First-principles data

At the HSE12 level, ordered SrCd₂Al₀.₅In₀.₅Si (space group C2, no. 5) shows a cell volume per atom of 24.0 Å3/atom.
At the r2SCAN+SOC level, CaCuSn (space group P4/nmm, no. 129) shows a cell volume per atom of 23.2 Å3/atom.